DFT results

Q: What does DFT-r2SCAN give for CrVO3 (R3c)?
A: The formation energy is -2.53 eV per atom.

Q: What does DFT-PBEsol give for HfTa3O8 (C2/m)?
A: The formation energy is -2.93 eV per atom.

Task: estimate the DFT (LDA) result for HfSi2 (Fm-3m).
Answer: formation energy 0.20 eV per atom

Q: What does MACE-MPA-0 (machine-learned potential) give for FeCo2Ni4Ag (Pmm2)?
A: The formation energy is 0.13 eV per atom.

Q: What does WC give for ordered SrHf0.5Ti0.5O3 (P4mm) (remark: doubtful: it includes the strain energy of another functional's geometry)?
A: The formation energy is -3.32 eV per atom.

Task: estimate the DFT-r2SCAN result for Sc4In3N7 (R-3m) (R-3m order with 43% unlike pairs) (remark: doubtful: it includes the strain energy of another functional's geometry).
Answer: formation energy -1.22 eV per atom

Q: What does DFT-PBE give for Cr2HF (P-4m2) (remark: not the ground state)?
A: The formation energy is -0.21 eV per atom.

Task: estimate the DFT-PBE result for γ-ZrH.
Answer: formation energy -0.44 eV per atom